Computed values

## tetragonal BaIn2Ga2 in I4/mmm
r2SCAN+D3(BJ) results
theoretical bandgap: 0.0 eV

## InGaSSe in R3m
HSEsol results
theoretical bandgap: 1.4 eV